* Al<sub>2</sub>Cu<sub>5</sub>Sc (P4/mmm, No. 123): r²SCAN unscreened Drude plasma frequency ħω_p 5.13 eV, lowest unscreened intraband plasma energy over electric-field directions 4.78 eV, lowest volume plasmon energy E<sub>p</sub> 14.59 eV, quasi-static Q<sub>LSPR</sub> (−ε<sub>1</sub>/ε<sub>2</sub>) at 633 nm 0.50, solar-weighted absorptance of an optically thick sample 37 %, visible light transmittance of a 10 nm film 34 %
* Ga<sub>9</sub>Ni<sub>4</sub>Mg<sub>11</sub> (Cmmm, No. 65): r²SCAN nickel 3d occupation number per atom 9.0, nickel 3d band centre (filled states only, Fermi level at zero) -1.94 eV, gallium 4s occupation number per atom 1.5, gallium 4s band centre (filled states only, Fermi level at zero) -6.24 eV, gallium 4p occupation number per atom 2.8, gallium 4p band centre (filled states only, Fermi level at zero) -3.00 eV
* Tl2CeAcSe4 (P2/m): HSE calculated bandgap energy 2.1 eV
* AuCaSr (I4mm, No. 107): r²SCAN calculated bandgap energy 0.0 eV